Simulation summary

| Compound | Symmetry | Case | Method | Remark | Result |
|---|---|---|---|---|---|
| SiOF$_{2}$ | P2$_{1}$ | - | r2SCAN+rVV10 | - | one-dimensional r.m.s. amplitude of vibration of silicon atoms at 298 K 0.139 Å; one-dimensional r.m.s. amplitude of vibration of oxygen atoms at 298 K 0.170 Å; one-dimensional r.m.s. amplitude of vibration of fluorine atoms at 298 K 0.189 Å |
| zinc-blende InP | F-43m | P vacancy | HSE06 | further charges may be stable | (+1/-1) transition level above the valence band 1.06 eV; (+1/-1) transition level below the conduction band 0.35 eV |
| Li2HgAlF8 | Cmmm | - | r2SCAN | - | asymmetry parameter η of the Li EFG tensor 0.85; main component V$_{zz}$ of the EFG tensor at Hg -5.34 ×10²¹ V/m²; asymmetry parameter η of the Hg EFG tensor 0.74 |
| HfRhIn | P$\bar{6}$2m | - | r2SCAN | - | universal anisotropy index A^U 1.9 |
| M-LiTa$_{3}$O$_{8}$ | - | interstitial O (O$_{i}$), growth conditions giving the lowest defect formation energy | r2SCAN with HSE06 band edges | - | defect formation enthalpy with the Fermi energy at midgap 2.75 eV |
| Co$_{4}$Ni$_{8}$Pt | C2/m | - | r2SCAN + SOC | - | Pt orbital moment for magnetization along [1 0 0.47] 0.113 Bohr magnetons; m$_{orb}$(Pt) for M ∥ [3 0 $\bar{4}$] 0.119 Bohr magnetons |
| ZnMoTeO$_{6}$ | P2$_{1}$2$_{1}$2 | Al substituting for Zn (Al$_{Zn}$), growth conditions giving the lowest defect formation energy | r2SCAN+rVV10 with HSE06 band edges | further charges may be stable | defect formation enthalpy with the Fermi energy at midgap 0.18 eV |
| SrZnB$_{2}$O$_{5}$ | C2 | - | r2SCAN | - | one-dimensional r.m.s. amplitude of vibration of strontium atoms at 0 K 0.043 Å; one-dimensional r.m.s. amplitude of vibration of zinc atoms at 0 K 0.047 Å; one-dimensional r.m.s. amplitude of vibration of boron atoms at 0 K 0.055 Å; one-dimensional r.m.s. amplitude of vibration of oxygen atoms at 0 K 0.061 Å |
| BaHfSi3O9 | P-6c2 | Hf on Si's site, in the growth that favours it most | r2SCAN with HSE06 band edges | - | defect formation enthalpy with the Fermi energy at midgap 1.90 eV |
| CuAu-ordered GaAs$_{0.5}$P$_{0.5}$ | - | interstitial As (As$_{i}$) | r2SCAN with HSE06 band edges | - | zero-phonon transition energy for hole capture by the q = -1 defect 0.96 eV; d$_{FC}$ (hole capture, initial charge state -1) 0.25 eV; average phonon energy for hole capture in charge state -1 31 meV; luminescence peak if a centre of charge -1 captures a hole radiatively 0.71 eV; emission linewidth at room temperature for hole capture by the -1 charge state 0.28 eV |
| Sr$_{6}$PdAu | R$\bar{3}$ | - | r2SCAN | - | main component V$_{zz}$ of the EFG tensor at Sr -5.74 ×10²¹ V/m²; asymmetry parameter η of the Sr EFG tensor 0.27; magnitude of C$_{Q}$(Sr) 42.3 MHz; maximum strontium nuclear quadrupole resonance (NQR) frequency 7.01 MHz; main component V$_{zz}$ of the EFG tensor at Pd 1.47 ×10²¹ V/m²; asymmetry parameter η of the Pd EFG tensor 0.00 |
| BiCrWO$_{6}$ | P4$_{2}$nm | - | r2SCAN + SOC | - | anisotropy constant K 0.063 MJ/m³; magnetic anisotropy ΔE 0.044 meV per magnetic atom |
| Rh$_{2}$AuIn$_{2}$ | P4/mbm | Au-197 Mossbauer data | r2SCAN | - | quadrupole splitting (QS) at the Au site 1.70 mm/s; main component V$_{zz}$ of the EFG tensor at Au 16.0 ×10²¹ V/m²; asymmetry parameter η of the Au EFG tensor 0.00 |
| Sr$_{2}$CaPN | P4/mmm | - | HSE06 + SOC | - | intrinsic electrical conductivity in the a direction divided by the relaxation time at 600 K 0.00013 ×10¹⁸ per Ω m s; intrinsic electrical conductivity in the a direction divided by the relaxation time at 900 K 0.0072 ×10¹⁸ per Ω m s; intrinsic c-axis conductivity per unit relaxation time (σ$_{c}$/τ) at T = 600 K 6.5e-05 ×10¹⁸ per Ω m s; intrinsic c-axis conductivity per unit relaxation time (σ$_{c}$/τ) at T = 900 K 0.0041 ×10¹⁸ per Ω m s |
| RbZnPuF$_{6}$ | Imma | - | r2SCAN shifted to the HSE06 gap | - | absorption threshold for vertical transitions at α = 10 μm⁻¹ 6.78 eV |
| BaAu$_{2}$In$_{2}$ | I4/mmm | - | r2SCAN | - | main component V$_{zz}$ of the EFG tensor at Au -8.89 ×10²¹ V/m²; asymmetry parameter η of the Au EFG tensor 0.00 |